orthorhombic GaAl₂In₂P₄As in Imm2 by DFT-HSE06 → calculated band gap 2.00 eV
Sr2H3Br in P-3m1 by DFT-r2SCAN → density 3.953 g/cm³, mean distance to the nearest neighbour 2.601 Å, lattice constant a 4.163 Å, lattice constant c 7.224 Å, mean distance from the Sr site to its 7 nearest neighbours 2.580 Å
rhombohedral Ga₂Al₂PBi₃ in R3m by PET-MAD-S 1.6 (machine-learned potential) → elastic constant C44 24.12 GPa, Poisson's ratio (Hill average) 0.270, longitudinal speed of sound in a polycrystal 3.682 km/s, transverse speed of sound in a polycrystal 2.066 km/s, elastic Debye temperature 222.1 K
orthorhombic NbHf₃C₂N₂ in Cmmm by PET-OMat-S (machine-learned potential) → bulk modulus 254 GPa
orthorhombic MoVZr in Imma by DFT-HSE06 → calculated band gap 0.00 eV
rhombohedral CS₂ in R3̄c, under an applied pressure of 4 GPa by r2SCAN+D3(BJ) → lattice constant a 11.00 Å, lattice constant c 13.78 Å, density 2.102 g/cm³, mean distance to the nearest neighbour 1.546 Å, shortest distance from S to its first shell of neighbours 1.544 Å, longest distance from S to its first shell of neighbours 1.547 Å [measured: CS2 (Cmce) at ambient pressure: density = 1.554 g/cm³]
Ga6N3PAs2 in P31m by DFT-HSE06 (remark: without LO-TO splitting) → top optical phonon 588 cm⁻¹
trigonal ZnBaPH in P3m1 by DFT-HSE06 → energy of formation -0.78 eV per atom